compound  symmetry  system  functional  remark  result
the reaction WO2Cl2* → WO2Cl* + Cl* on Si-terminated tetragonal WSi2(112) precovered with 18.5 W per nm²  -  1.24 nm² cell  harmonic transition-state theory on rev-vdW-DF2  this method missed its lab check on clean surfaces' barriers; the surface itself rearranges; the layer is metastable; may be too fast, as any rise to the separated fragments isn't counted  common logarithm of the reaction probability per molecule striking the surface from the gas at 300 °C 0.0
aqueous [Sb(C2H3O2)(OH)5]⁻  -  octahedral, singlet, ligand bound by 1 carboxyl O; ligand, in any protonation state: acetate  ωB97M-V/SMD//B3LYP-D4 with 12 explicit outer waters  -  intrinsic atomic orbital charge summed over the explicit outer waters -0.23 e
fluorinated rutile SnO2(110) slab with 9.3 surface F per nm²  -  reaction Sn(HCOO)3* + F* → Sn vacancy + SnF(HCOO)3(g) at a top Sn atom (originally bonded to 5 O and 1 F), 1.29 nm² cell  r2SCAN+rVV10  not checked against measurements; a state may be metastable; sensitive to the slab's thickness  desorption energy (E_des) of the etch product 4.29 eV
hexagonal La2O3  P-3m1  Al on La's site next to interstitial H, charge 0, spin 1/2, about C1 symmetry, nucleus: La with 7 O at 2.33 to 2.92 Å, 3.74 Å from the atom with the most spin  PBEsol on HSE06 geometries  this charge is never the stable one; the cell is far too small for this state  atomic spin population (Voronoi partitioning) 0.104 electrons
CH3C(N)NCH2O* → CH3C(N)NCH2* + O* on Cu(111)  -  -  optB88-vdW//rev-vdW-DF2  the same calculation in rev-vdW-DF2 missed its lab check  activation barrier relative to the adsorbed reactant 0.61 eV
the reaction Al(CH3)2Cl* → Al(CH3)2* + Cl* on Al-terminated Al3Ti(110) precovered with 15.0 F per nm²  -  1.4 nm² cell  harmonic transition-state theory on optB88-vdW//rev-vdW-DF2  the same calculation in rev-vdW-DF2 missed its lab check on clean surfaces' barriers; the layer has a lower arrangement that the search missed; the surface itself rearranges; the layer rearranges into a higher form than its reference, and a lower one may exist; may include a further rebuilding of the surface; any barrier to entering the layer is left out; only an estimate, as no saddle converged; may be too fast, as any rise to the separated fragments isn't counted  log10(reaction probability per collision from the gas) at 300 °C, site blocking by the layer ignored 0.0
amorphous Al2O3 film on amorphous SiO2  -  O atom (bonded to 1 Si at 1.68 Å and 2 Al at 1.89 to 1.91 Å; 2.6 Å from the defect's centre; 0.2 Å into the amorphous SiO2 from the interface) at an O vacancy with added H (charge +1; 1.1 Å into the amorphous Al2O3 from the interface) in a stack  r2SCAN ΔSCF on HSE06 geometries  atoms' shifts narrowly missed their lab check; one small model of the interface; includes this model's interface dipole  O 1s chemical shift from the average binding energy in the bulk-like region of the amorphous Al2O3 in the absence of the defect 1.32 eV
α-cristobalite SiO2(101) slab bearing 4.9 single silanols (≡Si-OH) per square nanometer of surface  -  band of the umbrella of SiH3 bonded to O (mixed with the Si-O stretch of O bonded to Hf and Si; one mode per cell) at the reacting site after the step Hf-O-H* + SiH3(NiPr2) → Hf-O-SiH3* + HNiPr2 (earlier: HfCl4 binds at O-H and loses Cl as HCl, then H2O replaces the grafted group's Cl with OH, releasing HCl (three times)), 1.6 nm² cell  r2SCAN+rVV10  not checked against measurements; the product may have lower forms  IR intensity per cell with the field normal to the surface 580 km/mol
monoclinic zirconium oxide  P21/c  substitutional N on the O site (N_O), on the O site with 3 Zr neighbours at a mean 2.09 Å, net spin 0 μB at charge +1 and 1 μB at charge 0  DD-r2SCAN  one charge is never the lowest (negative U); a lower electronic state was found; one vibration describes it poorly; from an extrapolated curve; such barriers missed their lab check, and real ones can be far lower  classical barrier for electron capture at charge state +1 (configuration-coordinate diagram) 0.01 eV; nonradiative electron capture barrier in the Marcus approximation, charge state +1 before capture 0.03 eV
wurtzite AlN  P63mc  Mg on Al's site next to a vacancy of N, charge +1, spin 1/2, about Cs symmetry, nucleus: Al with 4 N at 1.87 to 1.92 Å, 2.98 Å from the atom with the most spin, mean of 2 alike  PBEsol on HSE06 geometries  -  quadrupole coupling constant CQ(²⁷Al) -2.98 MHz; atomic spin population (Voronoi partitioning) 0.003 electrons
alpha-AlF3  R-3c  Bi on Al's site, with the pure elements as reservoirs  HSE06 hybrid DFT  not checked against measurements  formation energy with the Fermi level at midgap 7.43 eV; stable charge state q at midgap EF 0.00 e; energy of formation for net charge +2 with the electron chemical potential at the VBM 3.26 eV; energy of formation for net charge +1 with the electron chemical potential at the VBM 4.97 eV; energy of formation for net charge 0 with the electron chemical potential at the VBM 7.43 eV; energy of formation for net charge -1 with the electron chemical potential at the VBM 16.61 eV
amorphous InGaZnO_x (In/Ga/Zn molar ratio 4/1/1)  -  In atom (bonded to 5 O; 3.21 Å from the defect) at an O vacancy holding one H (charge -1; as H on metal; the missing O was bonded to 1 In and 2 Ga; nearest metals Ga at 1.6 Å, In at 1.7 Å, Ga at 2.1 Å, In at 3.5 Å and In at 3.6 Å)  r2SCAN meta-GGA  such values missed their lab check, which had only other elements; a learned potential made the glass; it may ionize in a larger cell; metals trap two of the electrons, and in HSE06 such forms are almost never as stable as charge +1; the sign means little, as η is near 1  ¹¹⁵In C_Q 116 MHz; EFG asymmetry parameter η 0.97